{"formula": "cobalt platinum silicide Co2PtSi6", "sg": "P-3m1", "case": "on the lattice of Co2NiSi6", "xc": "rSCAN", "density of states within about 0.2 eV of the Fermi energy [states/eV per atom]": 0.199}
{"formula": "PtNiSi", "sg": "F-43m", "xc": "LDA", "density of states within about 0.2 eV of the Fermi energy [states/eV per atom]": 0.572, "average Fermi velocity [10⁵ m/s]": 6.999}
{"formula": "MnCuF4", "sg": "Cmmm", "xc": "GGA-PBEsol", "density of states within about 0.2 eV of the Fermi energy [states/eV per atom]": 0.449, "electron spin polarization in an energy window around E_F [%]": 100, "largest on-site spin moment [μB]": 4.166}
{"formula": "zinc platinum selenide ZnPtSe2", "sg": "P-3m1", "xc": "GGA-PBEsol", "density of states within about 0.2 eV of the Fermi energy [states/eV per atom]": 0.511, "average Fermi velocity [10⁵ m/s]": 5.158}